Simulation summary

Task: estimate the PBEsol on r2SCAN+rVV10 geometries result for TiO2:Al,Ta (rutile, 1 Al_Ti + 1 Ta_Ti in 8 f.u.) (lowest-energy configuration found, (110) film epitaxially strained to IrO2, space group Cm, axes of the ideal rutile cell with a ≤ b) (remark: not checked against measurements; for one orientation of the dopants).
Answer: mean Born effective charge of Ta along a 7.13 e, mean Born effective charge of Ta along b 7.13 e, mean Born effective charge of Ta along c 8.00 e, mean Born effective charge of O along a -2.93 e, mean Born effective charge of O along b -2.93 e and mean Born effective charge of O along c -3.17 e